DFT results

Task: estimate the RPBE result for a tin adatom on ruthenium (10-10) (remark: the same calculation in r2SCAN+rVV10 missed its lab check on barriers; the program warned about an electronic state; the slab's magnetism may be an artefact).
Answer: minimum activation energy for surface diffusion by hopping 0.238 eV and activation energy for surface diffusion by hopping, second-lowest-barrier direction 0.970 eV

Task: estimate the r²SCAN+rVV10 result for a single Pt adatom on W(110) under 3% of biaxial compression (remark: not checked against measurements).
Answer: minimum activation energy for surface diffusion by hopping 0.693 eV